formula  case  method  remark  result
reconstructed bare monoclinic HfO₂(001) with O then replaced by 2 F at 8.5 per nm²  recoil ejection of F from the surface, kick along the outward normal to the F atom, which has 3 F-Hf bonds to the surface and lies 2.54 Å below the highest atom, 1.06 nm² cell at 0 K  r²SCAN  not checked against measurements  frozen-atom removal energy (to take neutral F far away with every atom frozen) 7.50 eV
dimerized Si(100) (2×1) precovered with one H per dimer atom and loaded with an additional 3.4 HF per nm²  recoil ejection of F from the surface, kick along the outward normal to the F atom, which has 1 F-Si bond to the surface and is outermost, 1.18 nm² cell at 0 K  HSE06 on r²SCAN geometries  the same calculation in r2SCAN missed its lab check on differences between elements' cohesive energies  frozen-atom removal energy (to take neutral F far away with every atom frozen) 6.60 eV
initially clean Al(111) with 4.8 F atoms added per nm²  recoil ejection of AlF from the surface, kick along the outward normal to the group AlF as a whole, which has 3 Al-F bonds to the surface and whose Al lies 1.63 Å below the highest atom, 0.83 nm² cell at 0 K  PBEsol on r²SCAN geometries  the same calculation in r2SCAN missed its lab check on differences between elements' cohesive energies  frozen-atom removal energy (to take neutral AlF far away with every atom frozen) 6.38 eV
OH-terminated a-Al₂O₃, reconstructed, with 3.6 F/nm² substituted for OH  recoil ejection of AlF from the surface, kick along the outward normal to the group AlF as a whole with ligands that it shared with its neighbours, which has 4 Al-O and 1 F-Al bonds to the surface and whose Al lies 2.39 Å below the highest atom, 1.11 nm² cell at 0 K  r²SCAN  not checked against measurements; a learned potential made the glass  frozen-atom removal energy (to take neutral AlF far away with every atom frozen) 13.76 eV